Within r²SCAN+D4, HgBr (I4/mmm) is found to have a crystal lattice energy of 141.5 kJ mol⁻¹.

Rb<sub>3</sub>Sb<sub>7</sub> (R3m) was studied in r²SCAN+rVV10, where its formation energy per atom equals -0.25 eV per atom.

Ba<sub>2</sub>Rh<sub>3</sub>PtP<sub>4</sub> (C222) was studied in DFT-r2SCAN, where its cell volume per atom equals 20.1 Å^3/atom.

Within DFT-PBE, BeB<sub>5</sub>P<sub>3</sub> (P3m1) is found to have a B<sub>0</sub> of 163 GPa.

CsLuCdS<sub>3</sub> (Cmcm) was studied in DFT-r2SCAN, where its formation energy per atom equals -1.64 eV per atom.

MgPH<sub>2</sub>Br (Pmm2) was studied in G0W0 with the Bethe-Salpeter equation (from r²SCAN), where its computed G0W0+BSE optical gap equals 4.59 eV, its lowest G₀W₀-BSE excitation energy at Q = 0 equals 4.59 eV and its computed exciton binding energy E<sub>b</sub> accounted for in the optical band gap equals 0.94 eV.

KPF<sub>6</sub> (potassium hexafluorophosphate) (Fm-3m) was studied in DFT-PBE, where its D<sub>calc</sub> equals 1.89 g/cm^3 and its cohesive energy (E<sub>coh</sub>) equals 4.19 eV per atom. As measured, KPF6 (α, cubic, Pa-3) has a density of 2.591 g/cm³.

BaAg<sub>2</sub>GeSe<sub>4</sub> (I222) was studied in r²SCAN+rVV10, where its formation energy per atom equals -0.84 eV per atom.

Within r²SCAN+U, Cu3Ti2F14 (P-1) is found to have a formation energy per atom of -2.71 eV per atom.

Within DFT-HSE06, Hf<sub>4</sub>Ta<sub>2</sub>O<sub>13</sub> (C2) is found to have a formation energy per atom of -3.35 eV per atom.

Within DFT-HSE06, RaCuO<sub>2</sub>I (Cmcm) is found to have a net spin moment of 0.00 Bohr magnetons per atom.

BaCo<sub>3</sub>O<sub>6</sub> (P6<sub>3</sub>/m) was studied in DFT-r2SCAN, where its formation energy per atom equals -1.72 eV per atom.

CaAu<sub>2</sub>(CN)<sub>4</sub> (C2/m) was studied in DFT-r2SCAN, where its net spin moment equals 0.00 Bohr magnetons per atom.

Within DFT-PBE, Ni<sub>3</sub>Ge (I4/mmm) is found to have a formation energy per atom of -0.24 eV per atom. Measurements on Ni3Ge (Pm-3m) find a formation enthalpy of -117 kJ/mol.

Within r²SCAN+rVV10, K<sub>2</sub>ZnPb (Cmcm) is found to have a B<sub>0</sub> of 16 GPa.

Within DFT-r2SCAN, Ti2Ta3N6 (C2/m) is found to have a formation energy per atom of -1.47 eV per atom.

KCaF<sub>3</sub> (potassium calcium fluoride) (Pm-3m) was studied in vdW-DF-cx, where its D<sub>calc</sub> equals 2.59 g/cm^3 and its energy relative to competing phases equals 24 meV atom⁻¹. Experimentally, KCaF3 (Pnma) has a density of 2.67 g/cm³ (single crystal, laser host, lightly Yb-doped).

Within r²SCAN+U+rVV10, CsTiCl4 (Amm2) is found to have a D<sub>calc</sub> of 2.88 g/cm^3 and an energy relative to competing phases of 87 meV atom⁻¹.

Os9Ir (R3m) was studied in DFT-r2SCAN, where its B<sub>0</sub> equals 423 GPa.

Within DFT-r2SCAN, Co<sub>2</sub>OBr<sub>2</sub> (I-4m2) is found to have a formation energy per atom of -0.77 eV per atom.

ZrSnS<sub>4</sub> (P2/m) was studied in r²SCAN+rVV10, where its formation energy per atom equals -1.09 eV per atom.

MnV<sub>4</sub>O<sub>5</sub> (C2/m) was studied in DFT-r2SCAN, where its formation energy per atom equals -2.16 eV per atom.

NaRuO<sub>3</sub> (Pnna) was studied in DFT-r2SCAN, where its cell volume per atom equals 11.8 Å^3/atom.

Within r²SCAN+rVV10, Cs<sub>2</sub>CuMnF<sub>6</sub> (I4/mmm) (remark: the magnetic order is undecided) is found to have a net spin moment of 0.40 Bohr magnetons per atom.

Ca<sub>2</sub>BiF<sub>7</sub> (Imm2) was studied in DFT-HSE06, where its net spin moment equals 0.00 Bohr magnetons per atom.

Within DFT-r2SCAN, Ba<sub>9</sub>Sr<sub>40</sub>Zn<sub>26</sub> (P2/m) is found to have a formation energy per atom of -0.13 eV per atom.

CuInGeS<sub>4</sub> (I-4) was studied in r²SCAN+rVV10, where its computed energy gap equals 1.58 eV.

Na<sub>2</sub>PdH<sub>2</sub> (I4/mmm) was studied in DFT-r2SCAN, where its D<sub>calc</sub> equals 3.63 g/cm^3, its energy relative to competing phases equals -37 meV atom⁻¹, its cohesive energy (E<sub>coh</sub>) equals 2.51 eV per atom and its Fermi-level density of states equals 0.07 per eV per atom.

Within HSE06+D3, VTcF<sub>6</sub> (R-3) is found to have a formation energy per atom of -2.65 eV per atom.

Within DFT-PBEsol, NiV<sub>5</sub>Se<sub>8</sub> (P2<sub>1</sub>/m) is found to have a formation energy per atom of -0.69 eV per atom.

Within DFT-HSE06, Sr<sub>2</sub>CrVO<sub>6</sub> (Fm-3m) is found to have a net spin moment of 0.00 Bohr magnetons per atom.

Au<sub>4</sub>P<sub>2</sub>S<sub>6</sub> (P-1) was studied in DFT-PBE, where its net spin moment equals 0.00 Bohr magnetons per atom.